Computed values

HSE gives platinum incorporated on the gallium sublattice in monoclinic Al7GaN8 (#8) (ordered alloy) (remark: spin-orbit coupling matters here, and is left out; less sure for a partly filled d or f shell; the host's gap may be too narrow) a transition level above valence band (+2/+1) of 0.55 eV, a transition level below conduction band (+2/+1) of 4.68 eV, a transition level above valence band (+1/0) of 1.52 eV, a transition level below conduction band (+1/0) of 3.71 eV, a transition level above valence band (0/-1) of 2.80 eV and a transition level below conduction band (0/-1) of 2.43 eV. TASK on r²SCAN geometries gives cubic BN (F-43m) doped with C on 6.25% of the N sites (5.3×10²¹ cm⁻³) (periodic dopants in charge state q = 0, undoped lattice parameters from r2SCAN, w/o SOC) (remark: the same calculation in HSE06 missed its lab check) a calculated change in the band gap on doping (between the host-like band edges) of -0.373 eV. r²SCAN with a full core hole predicts that an O atom (neighbours Ga at 1.87 Å (which has 5 O), Ga at 1.97 Å (4 O), In at 2.03 Å (6 O); 3.56 Å from the defect) at an O vacancy (charge 0; the missing O was bonded to 4 Ga; nearest metals Ga at 1.9 Å, Ga at 1.9 Å, Ga at 2.4 Å, Ga at 2.8 Å and Ga at 3.1 Å) in amorphous InGaO_x (In/Ga = 1/5) (spectral broadening 1 eV, measured ZnO peak used as the energy calibration standard) (remark: not checked against measurements; a learned potential made the glass; includes a lasting rearrangement of the glass) has a peak cross-section of the O K-edge absorption (1st of 3 peaks) of 0.90 Mb, a peak cross-section of the O K-edge absorption (2nd of 3 peaks) of 0.98 Mb and a peak cross-section of the O K-edge absorption (3rd of 3 peaks) of 0.62 Mb. r²SCAN+rVV10 on rescaled rev-vdW-DF2 geometries gives the (100) face of rhodium with one zirconium atom incorporated substitutionally in its first atomic layer (remark: the same calculation in rev-vdW-DF2 missed its lab check on pure metals) a substitution energy (Zr taken from solid Zr, Rh returned to solid Rh) of -2.79 eV and a segregation energy (from the like site 3.7 Å deep, negative if this site is favored) of -0.69 eV. optB88-vdW//rev-vdW-DF2 predicts that the elementary step Co(CO)3(NO)* → Co(CO)3* + NO* over the Al/Co termination of CoAl(110) after deposition of 14.3 Al atoms per nm² (surface cell area 0.91 nm²) (remark: the same calculation in rev-vdW-DF2 missed its lab check on clean surfaces' barriers; the surface itself rearranges; only an estimate, as no saddle converged; the clean surface's value is doubtful) has an energy of the transition state less that on the clean surface, both relative to the gas of 0.00 eV. GGA-PBEsol gives RuSi (Pm-3m) (in tension along [211], other stresses relaxed) (remark: past the first instability in r2SCAN) a true tensile stress (at 22.5% tensile strain) of 23.6 GPa, a true tensile stress (at 25% tensile strain) of 23.5 GPa, a true tensile stress (at 27.5% tensile strain) of 23.3 GPa and a true tensile stress (at 30% tensile strain) of 22.6 GPa. LAK ΔSCF on r²SCAN geometries gives a Ga atom (with a share of the trapped electrons; neighbours O at 1.86, 1.88 and 1.95 Å; nearest metal Ga at 2.60 Å; 1.54 Å from the defect) at an O vacancy (charge 0; the missing O was bonded to 1 In and 2 Ga; nearest metals Ga at 1.5 Å, Ga at 1.7 Å, In at 2.7 Å, Ga at 3.3 Å and Zn at 3.6 Å) in a-InGaZnO (In:Ga:Zn = 3:2:1) (remark: not checked against measurements; a learned potential made the glass) a core-level Ga 2p binding-energy shift (relative to its element's mean in the defect-free film) of -0.70 eV. r²SCAN on HSE06 geometries predicts that a defect pair of substitutional gold and substitutional indium in elemental silicon (charge +1, spin 1/2, about Cs symmetry, nucleus: Si with 4 Si at 2.33 to 2.36 Å, 6.19 Å from the atom with the most spin, mean of 2 alike) (remark: the isotropic part lacks core polarization) has an isotropic ²⁹Si hyperfine coupling a of -9.41 MHz and an axial ²⁹Si hyperfine coupling b (A∥ = a + 2b) of -3.69 MHz. r²SCAN gives Zn2SnO4 (P4122), with 6.25% of Zn replaced by Si (1.5 × 10^21 cm^-3) (ordered array of neutral impurities, 4 nearest-neighbor O, pure host's r2SCAN lattice, local symmetry 2, spin-orbit coupling neglected) (remark: not checked against measurements; another form is close in energy, and other methods may prefer it) a number of free electrons per dopant of 2. r²SCAN on HSE06 geometries gives a defect pair of boron incorporated on the carbon sublattice and germanium incorporated on the silicon sublattice in 4H-carborundum (4H polytype, charge +1, spin 1, on the hexagonal site of Si and the quasi-cubic site of C, about C1 symmetry, nucleus: Si with 3 C at 1.87 to 1.88 Å and 1 B at 2.00 Å, 2.0 Å from the atom with the most spin) (remark: the ground state is unsure; the isotropic part lacks core polarization) an isotropic ²⁹Si hyperfine coupling a of 1.26 MHz and an axial ²⁹Si hyperfine coupling b (A∥ = a + 2b) of -6.60 MHz. HSE06 on r²SCAN geometries gives O-doped AlSb (F-43m, 5.4×10²⁰ cm⁻³, 3.12% of Sb sites substituted) (periodic neutral doping, host r2SCAN-rVV10 lattice, site symmetry 3m, without spin-orbit coupling) (remark: not checked against measurements; one dopant per cell can't show mixed charge states) a number of free carriers per dopant in the host's bands of 0.00. GGA-PBEsol gives a 5-atom Nb cluster on bare TiC(100) (lowest form found, unreacted with the surface) (remark: the same calculation in r2SCAN+rVV10 missed its lab check; rests on an intact structure that is metastable against reacting with the surface) an energy to split into adsorbed clusters of 3 and 2 atoms of 1.74 eV.